Computed values

We ran DFT (r2SCAN) on RhMgY in No. 62 and found that its resistivity at 300 K (a) is 25 μΩ cm, its resistivity at 300 K (b) is 21 μΩ cm and its resistivity at 300 K (c) is 31 μΩ cm. We ran DFT (r2SCAN) on TiLa3Sb5 in No. 193 and found that its resistivity at 300 K (a) is 83 μΩ cm and its resistivity at 300 K (c) is 27 μΩ cm. We ran DFT (r2SCAN) on BaSi in Cmcm and found that its resistivity at 300 K (a) is 130 μΩ cm, its resistivity at 300 K (b) is 160 μΩ cm and its resistivity at 300 K (c) is 34 μΩ cm. We ran DFT (r2SCAN) on Ag2Ca in No. 74 and found that its resistivity at 300 K (a) is 5.8 μΩ cm, its resistivity at 300 K (b) is 11 μΩ cm and its resistivity at 300 K (c) is 8.2 μΩ cm. When ScGe in I41/amd is calculated with DFT (r2SCAN), the resistivity at 300 K (a) is 48 μΩ cm and the resistivity at 300 K (c) is 100 μΩ cm. We ran DFT (r2SCAN) on Sc5As4S in Immm and found that its resistivity at 300 K (a) is 18 μΩ cm, its resistivity at 300 K (b) is 18 μΩ cm and its resistivity at 300 K (c) is 18 μΩ cm. When Pb3Sr2 in No. 127 is calculated with DFT (r2SCAN), the resistivity at 300 K (a) is 59 μΩ cm and the resistivity at 300 K (c) is 76 μΩ cm. We ran DFT (r2SCAN) on Sc3GeN in Cmcm and found that its resistivity at 300 K (a) is 21 μΩ cm, its resistivity at 300 K (b) is 77 μΩ cm and its resistivity at 300 K (c) is 160 μΩ cm. We ran PBEsol with spin–orbit coupling on white tin (Sn) and found that its resistivity at 300 K (a) is 9.0 μΩ cm and its resistivity at 300 K (c) is 14 μΩ cm. Measurements on Sn (I41/amd) find a resistivity of 9.9 μΩ cm (tetragonal, single crystal, in the basal plane, 293 K) and a resistivity of 13.3 μΩ cm (tetragonal, along c, 298 K). When ZrPtAl in P-62c is calculated with DFT (r2SCAN), the resistivity at 300 K (a) is 600 μΩ cm and the resistivity at 300 K (c) is 91 μΩ cm. We ran DFT (r2SCAN) on ThPd2Ge2 in I4/mmm and found that its resistivity at 300 K (a) is 32 μΩ cm and its resistivity at 300 K (c) is 14 μΩ cm. We ran DFT (r2SCAN) on NiYSi in No. 62 and found that its resistivity at 300 K (a) is 65 μΩ cm, its resistivity at 300 K (b) is 28 μΩ cm and its resistivity at 300 K (c) is 54 μΩ cm.